formula & space group & functional & Raman scattering efficiency of the strongest peak above 50 cm⁻¹ [10⁻⁹ per cm and steradian] & total Raman efficiency S$_{tot}$ for shifts above 50 cm⁻¹ without LO lines [10⁻⁹ per cm and steradian] & area of the dominant Raman line normalised to that of the whole spectrum [%] & highest Γ-point phonon frequency without LO–TO splitting [cm^-1] \\
\hline
Cu$_3$ScGa$_2$O$_6$ & P6$_3$/mcm & r²SCAN+U & 52.6 & 202.2 & 26 & 754 \\